{"compound": "Ge₂MgY₂", "space_group": "P4/mbm", "method": "r2SCAN", "density [g/cm³]": 5.16, "energy above competing phases [meV/atom]": -26, "cohesive energy [eV/atom]": 4.42, "states at Fermi level [per eV per atom]": 0.25}